RPBE//rev-vdW-DF2 run on the reaction SiCl4* → SiCl3* + Cl* on Si-terminated C54-TiSi2(111) precovered with 8.8 Si per nm², 1.36 nm² cell (remark: not checked against measurements) finished: reaction energy with each species adsorbed separately = -0.47 eV
HSE06 on r2SCAN+rVV10 geometries run on polar Pca2₁ HfO2 with cation-site fractions of 6.25% Sc and 6.25% Nb, σ = 0, Hf28Sc2Nb2O64 SQS (one configuration), lowest path found for P reversal of 32 f.u., no constraint on the path (remark: not checked against measurements) finished: energy barrier to polarisation reversal, ΔEb = 64.2 meV per formula unit
PBEsol + non-self-consistent spin-orbit coupling on rescaled r2SCAN geometries run on TaAs (space group I41md, No. 109), self-supporting film (orientation (112), thickness 1.12 nm), 10 atomic layers thick, inequivalent surfaces, Ta termination on top, current in the [1-10] direction at 300 K (remark: not checked against measurements; functionals differ widely on its moments) finished: Sharvin conductance per unit width = 3.40 G₀/nm, Sharvin conductance per unit area = 0.236 ×10¹⁵ S/m², per-area ballistic conductance ratio (G/A)/(G/A)_bulk = 6.59, electrical conductivity normalized to the bulk value for the same constant relaxation time = 2.78
LAK on r2SCAN geometries run on amorphous InGaZnO4 (a-InGaZnO4), O atom (bonded to 1 In, 1 Ga and 2 Zn; 3.22 Å from the defect) at an O vacancy (charge +2; the missing O was bonded to 2 Ga and 1 Zn; nearest metals Ga at 2.3 Å, Zn at 2.6 Å, Ga at 3.0 Å, Ga at 3.4 Å and Zn at 3.4 Å) (remark: such values missed their lab check; a learned potential made the glass) finished: C_Q (e²qQ/h) of ¹⁷O = 3.31 MHz
r2SCAN with HSE06 band edges run on 4H-SiC, point defect F_{C}, site 2b, first shell 4 × Si at 1.88 Å on average, in the dopant's best-case growth limit, with F at -4.24 eV and C at -0.59 eV versus their elemental reference phases (remark: not checked against measurements) finished: formation energy at the VBM for charge state +2 = 1.91 eV, formation energy at the VBM for charge state +1 = 3.23 eV, formation energy at the VBM for charge state 0 = 5.98 eV, formation energy at the VBM for charge state -1 = 9.04 eV, defect formation energy with EF halfway between the VBM and CBM = 4.80 eV
HSE06 run on wurtzite AlN, point defect Pd_{Al}, lowest-energy structure taken separately for each charge (remark: not checked against measurements) finished: relaxation volume for q = -1, EF at the VBM = 8.4 Å³, relaxation volume (charge state -1, electron reservoir at the CBM) = 1.4 Å³, dΔE_f/dε for (001) in-plane biaxial strain (positive in tension), q = -1, εF = 0 at the VBM = -289 meV/%, dE_f/dε for uniaxial stress ∥ [100] (ε > 0 in tension, q = -1, EF = E_VBM, min. over orientations) = -135 meV/%, upper limit over orientations of the formation energy vs. tensile strain slope, uniaxial stress along [100], charge -1, Fermi energy at the valence band edge = -86 meV/%
BEEF-vdW on rescaled rev-vdW-DF2 geometries run on substitutional Ta at a site 3.8 Å below the Ir(100) surface (remark: the same calculation in rev-vdW-DF2 missed its lab check on pure metals; the real surface reconstructs, unlike this one) finished: E_f(Ta_Ir) with respect to solid Ta and Ir = -1.91 eV
CCSD(T)//PBE0-D3(BJ) run on gas-phase reaction CoMe(CO)4 → CoMe(CO)3 + CO (remark: a ground state's spin is unsure; a large T1 diagnostic) finished: bond dissociation energy at 298 K (as an enthalpy) = 129.1 kJ mol⁻¹